KPd2P2 (space group C2/m)
functional: r²SCAN
volume: 22.5 Å³ per atom

double perovskite NiMnSc2O6
functional: r2SCAN+U
Curie temperature: 21 K
mean field temperature: 35 K
Curie Weiss temperature: 34 K
magnon bandwidth: 16 meV
spin wave stiffness: 8.0 meV Å²
exchange stiffness: 0.16 pJ/m